MnBi<sub>2</sub>Te<sub>4</sub>, 2D form, parallel-stacked bilayer, Te on top of Te by r²SCAN+rVV10 → largest spin moment on one atom 4.331 μB
Co2Zn2O2TeSe in P3m1, 2 + 2 superlattice by PBEsol → formation energy -0.29 eV per atom
Y2Ir2MgAl in Pmma, 1 + 1 superlattice by PBE → volume 19.2 Å³ per atom
SiGeN<sub>2</sub>O in Cm, (1+1) SL by LDA → density 3.800 g/cm³, mean distance to the nearest neighbour 1.708 Å, lattice constant a 5.610 Å, lattice constant b 9.072 Å, lattice constant c 4.971 Å, β of the conventional cell 90.50 °